DFT results

[r2SCANh] Bi2InO4Br (space group P4/mmm): V/N = 17 Å^3/atom